DD-PBE0 on HSE06 geometries gives Ca on Y's site next to Hf on Y's site in cubic Y2O3 in Ia-3 (charge -1, spin 1/2, on the Y site with 6 O at a mean 2.28 Å and the Y site with 6 O at a mean 2.28 Å, about C1 symmetry, nucleus: Y with 6 O at 2.24 to 2.38 Å, 3.8 Å from the atom with the most spin) (remark: hardly checked against measurements for such a metal; the orbital term is left out, and may be large; the isotropic part lacks core polarization) a ⁸⁹Y Fermi contact coupling a_iso of -29.3 MHz and a ⁸⁹Y dipolar hyperfine coupling constant T (A∥ = A_iso + 2T) of -3.17 MHz.